First-principles data

[optB88-vdW//rev-vdW-DF2] SiH₃SiH₂ adsorbed on the Ru(0001) surface precovered with 5.9 × 10^14 O atoms/cm², cell cross-section 1.02 nm^2 (remark: the same calculation in rev-vdW-DF2 missed its lab check on clean surfaces; an adsorbate has partly split): formation energy (against SiH4(g) and H2(g)) = -3.09 eV
[r2SCAN+rVV10//rev-vdW-DF2] CH3CH adsorbed on Mo(111) (remark: the same calculation in rev-vdW-DF2 missed its lab check): formation energy (against CH4(g) and H2(g)) = 1.25 eV
[DFT-HSE06] interstitial F in amorphous InGaZnO4 (cooled at 270 K/ps), at a site where it rests at charge -1 as a fluoride ion, with F bonded to Ga at 2.05 Å, Ga at 2.07 Å, Zn at 2.12 Å, Fermi level at the conduction band minimum, against ½F2 (remark: a learned potential made the glass; not checked against measurements; one site in one model; includes a lasting rearrangement of the glass): formation energy (charge -1) = -3.23 eV